DFT results

- Mg₂Hg₂SSe₃ (R3m), [11̄00] axis strained uniaxially by -0.75%: r²SCAN volume 26.9 Å³ per atom
- Cs2HfBr5I (I4mm), +1% biaxial strain in the (110) plane: HSE (remark: doubtful) mean electron effective mass 1.56 electron masses
- Ag₆CdGa (P4/mmm), constrained to the Ag₆ZnGa lattice: r²SCAN mean distance to the nearest neighbour 2.834 Å, mean distance from the Cd site to its 12 nearest neighbours 2.895 Å
- C₅H₅ClIN (P2₁/m), [001] axis strained uniaxially by -0.75%: r2SCAN+D3(BJ) calculated smallest direct gap 2.386 eV